BaSrP2O7 in Pnma, No. 62 was studied in r2SCAN, where its elastic stiffness constant C44 equals 29.5 GPa, its elastic stiffness constant C55 equals 29.2 GPa and its elastic stiffness constant C66 equals 27.0 GPa. Within r2SCAN+U, SrWF6 in R-3, No. 148 is found to have a Curie temperature of 0.31 K, a mean-field critical temperature of 0.41 K, a Weiss constant θ of 0.41 K, a spin-wave bandwidth of 0.17 meV, a spin-wave exchange stiffness D of 0.48 meV Å² and an Aex of 0.00 pJ/m. Within r2SCAN, KAgF4 in I4/mcm, No. 140 is found to have an E_form of -1.93 eV per atom. NaPaBrCl4 in C2/m, No. 12 was studied in r2SCAN+rVV10, where its DOS-weighted average of E − E_VBM over occupied Cl 3p states equals -3.91 eV. Within r2SCAN, CaHfRu6B4 in Pmmm, No. 47 is found to have a reflection dip wavelength λ_dip of 510 nm and a R_min at the reflectivity dip of 41 %. SrAg2MnCl6 in R-3, No. 148 was studied in r2SCAN+U+rVV10 shifted to the HSE06 gap, where its long-wavelength refractive index equals 1.79, its high-frequency dielectric constant ε∞ equals 3.21, its n at 589 nm equals 1.82, its long-wavelength birefringence equals 0.020, its birefringence Δn at 589 nm equals 0.022 and its Abbe value equals 39. Within r2SCAN, RaZr(AsO4)2 in C2/m is found to have an E_form of -2.38 eV per atom. Li2CoGeS4 in Pc, No. 7 was studied in r2SCAN, where its average cobalt spin moment with its induced spin polarisation included equals 3 Bohr magnetons.